r²SCAN+rVV10 with HSE06 band edges gives substitutional As on the Se site in K2GeSe3 (P-1) (on the 2i (0.28, 0.96, 0.47) site) a ZPL position for hole capture by a center of charge -1 of 1.37 eV, a lattice relaxation energy for hole capture by the -1 charge state of 0.43 eV, a mean energy of the phonons coupled to hole capture by a centre of charge -1 of 22 meV, a Huang–Rhys factor (lower bound) for hole capture in the -1 charge state of 19.7, a classical barrier for nonradiative hole capture in charge state -1 of 0.51 eV and an emission maximum assuming radiative hole capture by a center of charge -1 of 0.94 eV.
r²SCAN with HSE06 band edges predicts that Al in an interstitial position in monoclinic zirconia (P2_1/c) (remark: further charges may be stable) has a ZPL position for hole capture by a center of charge +2 of 4.19 eV, a lattice relaxation energy for hole capture by the +2 charge state of 0.93 eV, a mean energy of the phonons coupled to hole capture by a centre of charge +2 of 75 meV, a Huang–Rhys factor (lower bound) for hole capture in the +2 charge state of 12.4, a classical barrier for nonradiative hole capture in charge state +2 of 2.88 eV and an emission maximum assuming radiative hole capture by a center of charge +2 of 3.26 eV.
r²SCAN+rVV10 with HSE06 band edges gives Mo vacancy in WMo3Se8 (P-6m2) (site 2h at 1/3 2/3 0.25) a zero-phonon energy for electron capture at a centre of charge 0 of 1.01 eV, a lattice reorganization energy λ (e⁻ capture, initial q = 0) of 0.14 eV, a mean phonon energy ħω for electron capture at q = 0 of 18 meV, a lower bound on the HR factor for electron capture at charge 0 of 7.8, a classical barrier for nonradiative electron capture in the 0 charge state of 1.35 eV and a photoluminescence peak energy for radiative recombination of a conduction-band electron with the defect in charge state 0 of 0.87 eV.
r²SCAN with HSE06 band edges predicts that a Se vacancy in Ge4Se3S (Pmn2_1) (site 4b, x/a = 0.25, y/b = 0.27, z/c = 0.95) (remark: further charges may be stable; By its imaginary polar vibration the perfect crystal would distort at 0 K, and these numbers are for the undistorted form) has a zero-phonon energy for electron capture at a centre of charge +2 of 0.81 eV, a lattice reorganization energy λ (e⁻ capture, initial q = +2) of 0.40 eV, a mean phonon energy ħω for electron capture at q = +2 of 11 meV, a lower bound on the HR factor for electron capture at charge +2 of 38.1, a classical barrier for nonradiative electron capture in the +2 charge state of 0.10 eV and a photoluminescence peak energy for radiative recombination of a conduction-band electron with the defect in charge state +2 of 0.41 eV.
r²SCAN with HSE06 band edges gives substitutional Bi on the Pb site in PZT 20/80 (Cmm2) (4e (0, 0.2, -0.01)) (remark: further charges may be stable) a ZPL position for hole capture by a center of charge 0 of 3.00 eV, a lattice relaxation energy for hole capture by the 0 charge state of 0.63 eV, a mean energy of the phonons coupled to hole capture by a centre of charge 0 of 77 meV, a Huang–Rhys factor (lower bound) for hole capture in the 0 charge state of 8.2, a classical barrier for nonradiative hole capture in charge state 0 of 2.20 eV and an emission maximum assuming radiative hole capture by a center of charge 0 of 2.36 eV.
r²SCAN+rVV10 with HSE06 band edges predicts that Tm on Ca's site in LiCaYBr6 (P-31c) (remark: further charges may be stable) has a ZPL position for hole capture by a center of charge 0 of 4.38 eV, a lattice relaxation energy for hole capture by the 0 charge state of 0.49 eV, a mean energy of the phonons coupled to hole capture by a centre of charge 0 of 27 meV, a Huang–Rhys factor (lower bound) for hole capture in the 0 charge state of 18.2, a classical barrier for nonradiative hole capture in charge state 0 of 7.82 eV and an emission maximum assuming radiative hole capture by a center of charge 0 of 3.90 eV.
r²SCAN with HSE06 band edges gives H in an interstitial position in delafossite LaCuO2 (R-3m) (remark: further charges may be stable) a ZPL position for hole capture by a center of charge 0 of 1.98 eV, a lattice relaxation energy for hole capture by the 0 charge state of 1.03 eV, an emission maximum assuming radiative hole capture by a center of charge 0 of 0.95 eV and an emission FWHM at 300 K for hole capture in charge state 0 of 0.57 eV.
r²SCAN with HSE06 band edges predicts that substitutional Mg on the Y site in NaYRuH6 (F-43m) (remark: further charges may be stable) has a zero-phonon energy for electron capture at a centre of charge 0 of 2.65 eV, a lattice reorganization energy λ (e⁻ capture, initial q = 0) of 0.76 eV, a mean phonon energy ħω for electron capture at q = 0 of 68 meV, a lower bound on the HR factor for electron capture at charge 0 of 11.2, a classical barrier for nonradiative electron capture in the 0 charge state of 1.17 eV and a photoluminescence peak energy for radiative recombination of a conduction-band electron with the defect in charge state 0 of 1.89 eV.